Calculated properties

Calculations on interstitial Mo in YAG (Y3Al5O12) [Ia-3d] with DD-RSH-CAM (remark: a lower state may be missing; this method missed its lab check on levels) yield an emission FWHM at 300 K for electron capture in charge state +4 of 0.86 eV. With HSE06, we obtain for Re_{Si} in 4H-carborundum (on the 2b site with 4 C neighbours at a mean 1.89 Å) a FWHM at 300 K of the luminescence from hole capture by a centre of charge 0 of 0.37 eV. Calculations on K on Al's site in InAl7N8 [Cm] (an ordered alloy, on the 2a site with 4 N neighbours at a mean 1.91 Å) with HSE06 (remark: a lower state may be missing) yield an emission FWHM at 300 K for electron capture in charge state -1 of 0.59 eV. Calculations on Y_{Ta} in B-ditantalum pentoxide with DD-RSH-CAM yield an emission FWHM at 300 K for electron capture in charge state -1 of 0.83 eV. Calculations on Hf_{Al} in zincblende aluminium arsenide with DD-RSH-CAM (remark: this method missed its lab check on levels) yield a FWHM at 300 K of the luminescence from hole capture by a centre of charge 0 of 0.23 eV. Calculations on W_{i} in o-hafnium(IV) oxide [Pca2_1, No. 29] with DD-RSH-CAM (remark: a lower state may be missing; this method missed its lab check on levels) yield an emission FWHM at 300 K for electron capture in charge state +4 of 0.69 eV. Calculations on Mg_{i} in cubic yttrium sesquioxide with DD-RSH-CAM (remark: a lower state may be missing; this method missed its lab check on levels) yield a FWHM at 300 K of the luminescence from hole capture by a centre of charge +1 of 0.68 eV. Calculations on Cr on Ga's site in zinc-blende GaAs [F-43m] with DD-RSH-CAM (remark: may be too deep; this method missed its lab check on levels) yield an emission FWHM at 300 K for electron capture in charge state 0 of 0.23 eV. With HSE06, we obtain for K_{i} in rutile titanium(IV) oxide [P4_2/mnm, No. 136] (remark: a lower state may be missing; this method missed its lab check on levels) a FWHM at 300 K of the luminescence from hole capture by a centre of charge 0 of 0.65 eV. Calculations on C on O's site in α-Al2O3 [R-3c] with HSE06 yield an emission FWHM at 300 K for electron capture in charge state 0 of 0.87 eV. Calculations on interstitial Mo in C [Fd-3m] with HSE06 (remark: a lower state may be missing; not converged with the cell's size; this method missed its lab check on levels) yield an emission FWHM at 300 K for electron capture in charge state +1 of 0.51 eV. Calculations on Cl_{i} in disilicon dinitride oxide (Si2ON2) [Cmc2_1, No. 36] with HSE06 (remark: a lower state may be missing; this method missed its lab check on levels) yield an emission FWHM at 300 K for electron capture in charge state 0 of 0.81 eV. With DD-RSH-CAM, we obtain for Cl_{N} in h-boron nitride (remark: a charge may not be stable) an emission FWHM at 300 K for electron capture in charge state +1 of 0.81 eV. With DD-RSH-CAM, we obtain for interstitial Ti in In3AlAs4 [P-43m] (an ordered alloy) (remark: a lower state may be missing; this method missed its lab check on levels) an emission FWHM at 300 K for electron capture in charge state +3 of 0.22 eV. Calculations on Cl_{Te} in 2H-molybdenum(IV) telluride [P6_3/mmc, No. 194] with HSE06 (remark: a less sure level; a lower state may be missing; this method missed its lab check on levels) yield a FWHM at 300 K of the luminescence from hole capture by a centre of charge 0 of 0.29 eV. Calculations on interstitial Mo in zinc-blende GaSb [F-43m] with DD-RSH-CAM (remark: an unsure finite-size correction; a lower state may be missing; this method missed its lab check on levels) yield an emission FWHM at 300 K for electron capture in charge state +1 of 0.18 eV.